Formula	Symmetry	Case	Theory	Remark	Highest-frequency Γ mode without LO–TO splitting [1/cm]
Sc2AuGa3	P3m1	-	PET-OMat-S (machine-learned potential)	without LO-TO splitting	240
La2PdZn	Amm2	-	PET-OMAD-S (machine-learned potential)	doubtful: it relaxed to a cell whose proportions differ from the given one's by over 8%; without LO-TO splitting	179
SrMgZn2F8	Cmmm	+2.4% biaxial strain in the (001) plane, other dimensions held	DFT (r2SCAN)	without LO-TO splitting	470
AuInTe4	C2/m	+1.5% biaxial strain in the (001) plane	PET-OMat-S (machine-learned potential)	without LO-TO splitting	175
HfCd	P4/nmm	-	PET-OMAD-S (machine-learned potential)	without LO-TO splitting	159
YC3O6H3	R3m	-	DFT (PBEsol)	without LO-TO splitting	2941
Ni3Sn4	C2/m	at 10 GPa	DFT (PBEsol)	without LO-TO splitting	283
LuPdSi	P63/mmc	-	PET-MAD-S 1.6 (machine-learned potential)	without LO-TO splitting	315
HgZnSn2Sb4	I-4	+1.5% shear strain between [110] and [001]	PET-OMat-S (machine-learned potential)	without LO-TO splitting	174
LuCdPO	R-3m	-	DFT (PBEsol)	without LO-TO splitting	484
MgTi2O4 spinel	Fd-3m	+1% uniaxial strain along [001]	hybrid DFT (HSE06)	without LO-TO splitting	646
CdNiC2O6	R-3	+1% biaxial strain in the (0001) plane	DFT (r2SCAN)	without LO-TO splitting	1411
HfSeH2	R3m	-2.25% biaxial strain in the (0001) plane	hybrid DFT (HSE06)	without LO-TO splitting	1522
yttrium pyrogermanate	C2/m	+1% biaxial strain in the (001) plane	DFT (PBEsol)	without LO-TO splitting	922
TiNiCo4	F-43m	on the lattice of TiIrCo4	DFT (r2SCAN)	doubtful; without LO-TO splitting	367
In2Al4P3Sb3	P3m1	-3% biaxial strain in the (11-20) plane, other dimensions held	MACE-MPA-0 (machine-learned potential)	without LO-TO splitting	445